First-principles data

Formula; Space group; System; Theory; Result
SOCl₂ (thionyl chloride); No. 11; at 2 GPa; r2SCAN+D3(BJ); "longest distance from Cl to its first shell of neighbours 2.106 Å; change in volume -13.94 %"
Ba₃Sr₃P₃ICl₂; No. 8; -1.2% biaxial strain in the (001) plane; HSE06; "longest distance from Cl to its first shell of neighbours 3.523 Å; strain normal to the (001) plane 0.986 %"
NBrCl; No. 2; +1.6% biaxial strain in the (100) plane; HSE06+D3; longest distance from Cl to its first shell of neighbours 2.372 Å
HHgCl₃; No. 2; at 1.5 GPa; HSE06+D3; "longest distance from Cl to its first shell of neighbours 2.348 Å; change in volume -13.78 %"